Crystal & Space group & System & Method & Remark & Result \\
\hline
TaTiBa2O6 & #123 & - & SevenNet-0 (machine-learned potential) & - & Hill shear modulus 84.37 GPa; E_VRH 214.0 GPa; elastic stiffness constant C11 282.1 GPa; elastic stiffness constant C12 104.5 GPa; elastic stiffness constant C13 96.54 GPa; elastic stiffness constant C33 233.6 GPa \\
ordered WSe0.5Te1.5 & #164 & - & GLLB-SC & - & hole conductivity effective mass (directional harmonic mean) 0.644 mₑ \\
ordered Mg0.5Zn0.5O & #123 & - & vdW-DF-cx & - & average volume per atom 10 Å³/atom \\
4H-zinc sulphide & #186 & relaxed from P63mc polymorph 2 & r²SCAN & - & relative energy E_rel vs. the P63mc (form 1) polymorph 0.66 meV/atom \\
ordered BaSc2Zr0.5Ti0.5O6 & #6 & - & PBEsol & - & average distance from the Ti site to its 8 nearest neighbors 2.301 Å \\
ordered Sn0.2Si0.8C & #160 & - & PBE & - & lattice parameter along the a axis 3.194 Å; cell parameter along the c axis 39.42 Å; density 4.164 g/cm3; mean NN distance 1.910 Å \\
BiCs3SbBr9 & #156 & - & PBEsol & - & electron band mass 0.36 mₑ \\
VSeO5 & Pnma & - & PBE & doubtful & density of states N(E) averaged over approximately E_F ± 0.4 eV 0.192 states/eV per atom; spin polarisation of the electronic states near the Fermi level 88.85 % \\
ordered Ta0.5Nb0.5As & #44 & +0.8% (100) biaxial strain & r²SCAN & - & strain energy E_s 1.751 meV/atom; mean in-plane normal stress in the tension-positive convention 2.214 GPa \\
ordered Zr0.5Ti0.5H2 & #12 & - & MACE-MPA-0 (machine-learned potential) & doubtful & average volume per atom 8 Å³/atom \\
CdZnTe2 & Cm & -1.5% biaxial strain in the (001) plane & r²SCAN & - & lattice parameter along the a axis 16.32 Å; b 4.391 Å; cell parameter along the c axis 7.821 Å; density 5.739 g/cm3; mean NN distance 2.689 Å; shortest Cd–neighbor distance in the first coordination shell 2.792 Å \\
TaHf2Sr3O9 & #123 & - & LDA & - & density of states N(E) averaged over approximately E_F ± 0.4 eV 0.144 states/eV per atom \\